diamond cubic Si (Fd-3m), interstitial Ir, charge 0, spin 1/2, about Cs symmetry, nucleus: Si with 4 Si at 2.35 to 2.36 Å, 8.12 Å from the atom with the most spin, mean of 2 alike by HSE06 hybrid DFT (remark: the isotropic part lacks core polarization) => ²⁹Si principal hyperfine coupling constant (smallest in magnitude) -11.2 MHz, middle principal silicon-29 HFC value by magnitude -11.3 MHz, largest-magnitude principal component of A(²⁹Si) -15.6 MHz